First-principles data

[HSE06+D3] Ga2Te5 (Cmc2_1, orthorhombic), atomically thin sheet, 1 layer: electron affinity (EA) = 3.75 eV
[GGA-PBEsol] Sc4RhAu2Ag (R-3m): formation energy from the elements = -0.73 eV per atom
[MACE-MPA-0 (machine-learned potential)] Fe7Co(100) surface (I4/mmm, tetragonal), 7.9 Å film: surface energy σ = 2.47 J m⁻²
[r²SCAN] Nb2Tl5S4Br9 (C2/m, monoclinic): length of lattice vector a = 12.56 Å, length of lattice vector b = 16.09 Å, c = 7.266 Å